First-principles data

Within LAK, Mg₂HgSe₂Te (Cmc2₁, #36) (remark: doubtful: it includes the strain energy of another functional's geometry) is found to have a formation energy of -0.87 eV per atom. Within r2SCAN meta-GGA, Nb₄Mn₄Ni₄Tl₃Ga (P4̄3m, #215) (remark: not the ground state; doubtful) is found to have a formation energy of 0.13 eV per atom.